Calculated properties

- NiInCr₄Se₈ in F-43m: r²SCAN Ni–Se nearest-neighbor distance 2.40 Å, Cr–Se nearest-neighbor distance 2.53 Å, In–Se nearest-neighbor distance 2.56 Å
- BiSnSe in P3m1: r²SCAN+rVV10 Sn–Se nearest-neighbor distance 2.84 Å, nearest-neighbour spacing d(Bi–Bi) 3.03 Å
- Nb5Zn in Cmmm: r²SCAN nearest-neighbour spacing d(Nb–Nb) 2.76 Å, Nb–Zn nearest-neighbor distance 2.83 Å
- SrCu₂In₃ in Cmcm: r²SCAN Cu–In nearest-neighbor distance 2.61 Å, Sr–In nearest-neighbor distance 3.49 Å